Compound & System & Method & Remark & Thermochemical threshold energy at 0 K [eV] \\
\hline
e + LuH2 → H + LuH+ + 2e (dissociative ionization, gas phase) & - & CCSD(T)//ωB97X-D3(BJ) & not checked against measurements & 8.89 \\
reaction HfCl3I(g) + e⁻ → HfCl2I(g) + Cl⁻(g) & - & B2GP-PLYP-D3(BJ)//ωB97X-D3(BJ) & not checked against measurements & 1.75 \\
the gas-phase ion-pair formation e⁻ + ScCl2I → ScClI⁺ + Cl⁻ + e⁻ & - & B2GP-PLYP-D3(BJ)//ωB97X-D3(BJ) & not checked against measurements & 8.66 \\
dissociative electron attachment to gas-phase HfCl2(NH2) producing HfCl2⁻ and NH2 & - & PBE0-D3(BJ)//ωB97X-D3(BJ) & not checked against measurements & 3.29 \\
reaction SnCl2I2(g) + e⁻ → SnClI2⁺(g) + Cl⁻(g) + e⁻ & - & CCSD(T)//ωB97X-D3(BJ) & not checked against measurements & 7.85 \\
e + HCN → H + CN+ + 2e (dissociative ionization, gas phase) & parent molecule: hydrogen cyanide & r2SCAN-D4//ωB97X-D3(BJ) & - & 19.21 \\
the gas-phase dissociative ionization e⁻ + Mo(NtBu)(NMe2) → Mo(NtBu)⁺ + NMe2 + 2 e⁻ & - & B2GP-PLYP-D3(BJ)//ωB97X-D3(BJ) & not checked against measurements; spin-contaminated & 9.68 \\
the gas-phase dissociative electron attachment e⁻ + AlH3(AsH3) → AlH2(AsH3) + H⁻ & - & B2GP-PLYP-D3(BJ)//ωB97X-D3(BJ) & not checked against measurements & 3.03 \\
gas-phase ion-pair formation e⁻ + SiH2(NHMe2) → SiH(NHMe2)⁺ + H⁻ + e⁻ & - & CCSD(T)//ωB97X-D3(BJ) & not checked against measurements & 8.63 \\
e + GeOCl → O + GeCl+ + 2e (dissociative ionization, gas phase) & - & ωB97M-V//ωB97X-D3(BJ) & not checked against measurements & 11.25 \\
gas-phase dissociative ionization e⁻ + Mg(EtCp)2 → Mg(EtCp)⁺ + EtCp + 2 e⁻ & - & B2GP-PLYP-D3(BJ)//ωB97X-D3(BJ) & not checked against measurements & 9.89 \\
gas-phase ion-pair formation e⁻ + Fe(OH)(Me-amd) → Fe(OH)⁺ + Me-amd⁻ + e⁻ & Me-amd: N,N'-dimethylacetamidinato & PBE0-D3(BJ)//ωB97X-D3(BJ) & not checked against measurements & 9.97 \\
the gas-phase dissociative ionization e⁻ + SnMe3F → SnMe3⁺ + F + 2 e⁻ & - & CCSD(T)//ωB97X-D3(BJ) & not checked against measurements & 11.75 \\
e + SnCl2(NH3) → NH3 + SnCl2+ + 2e (dissociative ionization, gas phase) & - & PBE0-D3(BJ)//ωB97X-D3(BJ) & not checked against measurements & 10.77 \\
the gas-phase dissociative ionization e⁻ + TiF4(py) → TiF4⁺ + pyridine + 2 e⁻ & py: pyridine & PBE0-D3(BJ)//ωB97X-D3(BJ) & not checked against measurements & 15.13 \\
dissociative electron ionisation of isolated SiCl(NCO) (products: SiCl, NCO⁺, 2 e⁻) & - & PBE0-D3(BJ)//ωB97X-D3(BJ) & not checked against measurements & 16.39 \\
reaction HfF2Cl2(g) + e⁻ → HfF2Cl⁺(g) + Cl⁻(g) + e⁻ & - & PBE0-D3(BJ)//ωB97X-D3(BJ) & not checked against measurements & 9.65 \\
the gas-phase dissociative electron attachment e⁻ + SiMe(OMe)2 → Si(OMe)2 + CH3⁻ & - & CCSD(T)//ωB97X-D3(BJ) & not checked against measurements & 1.60 \\
reaction TeOBr2(g) + e⁻ → TeOBr(g) + Br⁻(g) & - & CCSD(T)//ωB97X-D3(BJ) & not checked against measurements & -1.19 \\
the gas-phase dissociative ionization e⁻ + SiF2(NH2) → SiF(NH2)⁺ + F + 2 e⁻ & - & CCSD(T)//ωB97X-D3(BJ) & not checked against measurements & 13.87 \\
gas-phase dissociative ionization e⁻ + Ti(SiMe3)Cl3 → TiCl3 + SiMe3⁺ + 2 e⁻ & - & r2SCAN-D4//ωB97X-D3(BJ) & not checked against measurements & 8.18 \\
the gas-phase dissociative electron attachment e⁻ + GaMe2(NEtMe) → GaMe2 + NEtMe⁻ & - & r2SCAN-D4//ωB97X-D3(BJ) & not checked against measurements & 2.65 \\
reaction CH3CF2CH3(g) + e⁻ → CH3CF2CH2(g) + H⁻(g) & parent molecule: 2,2-difluoropropane & r2SCAN-D4//ωB97X-D3(BJ) & not checked against measurements & 3.54 \\
reaction HfBr3(g) + e⁻ → HfBr2(g) + Br⁻(g) & - & B2GP-PLYP-D3(BJ)//ωB97X-D3(BJ) & not checked against measurements & 1.32 \\
the gas-phase dissociative electron attachment e⁻ + AlMe(SiMe3) → Al(SiMe3)⁻ + CH3 & - & CCSD(T)//ωB97X-D3(BJ) & not checked against measurements & 1.52 \\
gas-phase dissociative electron attachment e⁻ + Ru(iPrCp)2 → Ru(iPrCp)⁻ + iPrCp & - & ωB97M-V//ωB97X-D3(BJ) & not checked against measurements; a ground state's spin is unsure & 5.57 \\
the gas-phase dissociative electron attachment e⁻ + AlClI → AlCl + I⁻ & - & B2GP-PLYP-D3(BJ)//ωB97X-D3(BJ) & not checked against measurements & -1.30 \\
the gas-phase dissociative ionization e⁻ + SnF4(AsH3) → SnF4⁺ + AsH3 + 2 e⁻ & - & B2GP-PLYP-D3(BJ)//ωB97X-D3(BJ) & not checked against measurements & 14.75 \\
gas-phase dissociative electron attachment e⁻ + Ti(OtBu)2 → Ti(OtBu)⁻ + OtBu & - & r2SCAN-D4//ωB97X-D3(BJ) & not checked against measurements & 4.36 \\
reaction CrF2(g) + e⁻ → CrF(g) + F⁻(g) & - & B2GP-PLYP-D3(BJ)//ωB97X-D3(BJ) & not checked against measurements & 1.84 \\
dissociative attachment of a free electron to an isolated PbH molecule producing Pb and H⁻ & - & B2GP-PLYP-D3(BJ)//ωB97X-D3(BJ) & not checked against measurements; an atom's spin-orbit lowering may be too small & 1.36 \\
gas-phase dissociative ionization e⁻ + BH(NEtMe) → BH + NEtMe⁺ (rearranged) + 2 e⁻ & - & ωB97M-V//ωB97X-D3(BJ) & not checked against measurements & 9.72 \\